With PBEsol on HSE06 geometries, we obtain for the C_{Si}–V_{Si} complex in 4H-SiC (space group P6₃mc) (4H polytype, charge -3, spin 1/2, on the hexagonal site of Si and the quasi-cubic site of Si, about Cs symmetry, nucleus: C with 1 C at 1.69 Å and 3 Si at 1.92 to 1.95 Å, 2.74 Å from the atom with the most spin) a ¹³C isotropic hyperfine parameter a_iso of 13.7 MHz, an anisotropic ¹³C HFC A_aniso (A∥ = A_iso + 2A_aniso) of 4.56 MHz and a Voronoi atomic spin population ρ of 0.042 electrons.